Computed values

Calculations on the band of the rock of CH2 bonded to C and Si (mixed with the rock of CH2 bonded to two C; one mode per cell) at the reacting site after the step O-H* + O-Si(nPr)Cl2* → (O)2Si(nPr)Cl* + HCl (earlier: Si(nPr)Cl3 binds at O-H and loses Cl as HCl) on amorphous SiO$_{2}$ with 4.1 OH/nm² (cell area 1.5 nm²) with DFT (PBEsol) (remark: such values missed their lab check in r2SCAN+rVV10; one small patch, and a learned potential made the glass; the product may have lower forms; less sure, as it couples to atoms that were held) yield a harmonic normal-mode frequency of 649 cm^-1. With r²SCAN+rVV10, we obtain for the band of the Hf-Cl stretch of Cl bonded to Hf (mixed with the antisymmetric Hf-O stretch of OH bonded to two Hf; the higher in wavenumber of 2 such; one mode per cell) at the reacting site after the step O-HfCl3* + H2O → O-HfCl2(OH)* + HCl (earlier: HfCl4 binds at O-H and loses Cl as HCl) on amorphous HfO$_{2}$ with 6.7 OH/nm² (cell area 1.2 nm²) (remark: such values missed their lab check in r2SCAN+rVV10; one small patch, and a learned potential made the glass; the product may have lower forms; less sure, as it couples to atoms that were held) a harmonic normal-mode frequency of 355 cm^-1. With r²SCAN+rVV10, we obtain for the band of the N-C stretch of CH2 bonded to C and N (mixed with the N-C stretch of CH3 bonded to N; the higher in wavenumber of 2 such; one mode per cell) at the reacting site before the step N-Hf(NH2)(NEtMe)2* + NH3 → N-Hf(NH2)2(NEtMe)* + HNEtMe (earlier: Hf(NEtMe)4 binds at N-H and loses NEtMe as HNEtMe, then NH3 replaces the grafted group's NEtMe with NH2, releasing HNEtMe) on (0001) surface of β-Si$_{3}$N$_{4}$ bearing 6.0 NH$_{2}$ and 6.0 NH per square nanometer (cell area 1.5 nm²) (remark: such values missed their lab check in r2SCAN+rVV10) a harmonic normal-mode frequency of 1167 cm^-1. Calculations on the band of the Si-H stretch of SiH bonded to Ge and two Si (one mode per cell) at the reacting site after the step Ge2H6(g) → Ge2H5* + H* (at the two atoms of one dimer (bare Si and bare Ge)) on otherwise H-covered Si(001)-2×1 (2.4 nm² cell) with DFT (PBEsol) (remark: the product may have lower forms) yield a harmonic normal-mode frequency of 2093 cm^-1.